crystal & space group & system & functional & remark & result \\
\hline
H$_2$* + F* -> HF* + H* step on the Mo(321) slab & - & - & harmonic transition-state theory on r2SCAN+rVV10//rev-vdW-DF2 & the same calculation in rev-vdW-DF2 missed its lab check on barriers & lg(k$_f$/s⁻¹) at 200 °C, site-normalised, unit coverages -3.1; lg(k$_f$/s⁻¹) at 300 °C, site-normalised, unit coverages -0.3; lg(k$_f$/s⁻¹) at 400 °C, site-normalised, unit coverages 1.6; log10 of the reverse rate constant in s⁻¹ at 300 °C, per site at unit coverages 9.5 \\
Si(110), with one H on each top Si atom & - & etch step (*Si)(*SiH)2SiF + F2(g) → (*Si)(*SiH)SiF2 + *SiHF (F2 breaking the Si-Si chain bond), 1.25 nm² cell & r2SCAN+rVV10 & the molecule's second half may instead land elsewhere or escape & out-of-plane dipole change per cell with the reaction products still adsorbed (relative to the surface before reaction, positive outwards) -0.08 e Å \\
cluster of 2 Co atoms on α-cristobalite SiO$_2$(101) with 4.9 surface F per nm² & - & lowest-energy isomer identified, without surface reaction & r2SCAN+rVV10 & this method missed its lab check; the flat form isn't level; the reference is hcp Co, though this method puts fcc lower & formation energy per atom with respect to bulk metal 3.46 eV \\
bare W(110) slab & - & surface W atom (bonded to 10 W, and to I of the adsorbate; level with the adsorbate-free surface's top heavy atom; one of 4 alike) beside intact adsorbed HfI4, areal coverage of 0.88 per square nanometer & RPBE ΔSCF on r2SCAN+rVV10 geometries & its lab check passed, but had no case like this; partly dissociated, with a bond stretched by over 18% & Fermi-referenced W 4f7/2 XPS binding energy calibrated to a single measured peak 31.18 eV; E$_B$(W 4f7/2) − E$_B$(substrate W 4f7/2) -0.21 eV \\
gas-phase reaction OCHNCO → HCO + NCO & - & - & a collision-limit estimate on CCSD(T)//PBE0-D3(BJ) with Lindemann falloff & not checked against measurements & log₁₀ k$_{ub}$ (s⁻¹), upper bound at T = 300 °C and p(N$_2$) = 100 Pa -18.8 \\
Ru & P6$_3$/mmc & H adatom on the (0001) surface, unreconstructed, with the A step (close-packed, with a square microfacet), on the vicinal (01-19) surface with terraces 10.5 Å wide on average, between A and B steps in turn, one H per 8.1 Å of step, with H at the step, in an hcp hollow, bonded to 2 Ru of the step's foot and 1 Ru of the terrace & GGA-PBEsol & not checked against measurements; on a coarse k-mesh; may be a saddle & energy above the most favorable binding site at the step 0.11 eV \\
InGaZnO$_4$ & P2/m & Hf-for-Ga substitution (HfGa), Ga and Zn ordered in rows, charge +1, atom: O with 1 Ga at 1.90 Å, 2 Zn at 2.04 Å and 1 Hf at 2.18 Å, 2.2 Å from the defect & PBEsol ΔSCF on r2SCAN geometries & such values missed their lab check & O 1s core-level shift relative to the same site in the perfect crystal 0.73 eV; O 1s binding energy minus its site-averaged value in the defect-free lattice 0.82 eV \\
single Cr atom on a freestanding 1L graphene sheet with no defects & - & - & rev-vdW-DF2 on r2SCAN+rVV10 geometries & the same calculation in r2SCAN+rVV10 missed its lab check & binding strength at the deepest site, measured from the isolated atom (positive if bound) 0.41 eV; energy of the transition state for crossing the sheet, with the free atom as zero 6.73 eV \\